Simulation summary

- Rh3Ce3Si2 (Pnma, orthorhombic): r2SCAN volume per atom 20.6 A^3/atom
- Zn2LiKO3 (P42/mnm, tetragonal): HSE06 calculated band gap E_g 3.60 eV